DFT results

Task: estimate the DFT (PBEsol) result for Nb2MoTaHf2 (space group Imma).
Answer: calculated band gap 0.00 eV

Q: What does HSE06 hybrid DFT give for a (100)-oriented Au2Ca2Ba surface (space group I4/mmm) (4.8 Å film)?
A: The calculated band gap is 0.00 eV.

Task: estimate the HSE06 hybrid DFT result for a (001)-oriented MgB4 surface (space group Pnma) (11.1 Å film).
Answer: calculated band gap 0.00 eV

Q: What does HSE06 hybrid DFT give for a (111)-oriented UN2 surface (space group Fm-3m) (12.1 Å film)?
A: The calculated band gap is 1.62 eV.

Q: What does HSEsol give for a (010)-oriented MnNaRb2O4 surface (space group P2_1/m) (8.9 Å film)?
A: The calculated band gap is 3.11 eV.

Task: estimate the MGGAC result for IrSrO4 (space group C2/c).
Answer: calculated band gap 0.00 eV

Q: What does DFT (PBEsol) give for a (100) film of Fe3Ir8 (about 8 Å thick ({510} on the underlying cubic axes), with Co for the outermost Ir)?
A: The calculated band gap is 0.00 eV.

Task: estimate the HSEsol result for a (110)-oriented ordered Hf2.5Ti0.5Rh2 surface (space group P4/mmm) (9.2 Å film).
Answer: calculated band gap 0.00 eV

Q: What does HSE06 hybrid DFT give for a (10-10)-oriented Ga3RhY2 surface (space group P6_3/mmc) (14.2 Å film)?
A: The calculated band gap is 0.00 eV.

Task: estimate the r2SCAN meta-GGA result for a (10-10)-oriented Fe3VZr2 surface (space group P6_3/mmc) (13.0 Å film) (remark: doubtful).
Answer: calculated band gap 0.00 eV

Task: estimate the HSE06 hybrid DFT result for Mo2RuNi (space group I4/mmm).
Answer: calculated band gap 0.00 eV

Q: What does HISS give for a (11-20)-oriented Sc2N surface (space group P6_3mc) (4.8 Å film)?
A: The calculated band gap is 0.00 eV.